Calculated properties

Task: estimate the HSE result for an As3 Ge1 In1 Zn1(010) slab (space group Cm) (d$_{slab}$ = 8.2 Å).
Answer: calculated minimum direct band gap 1.053 eV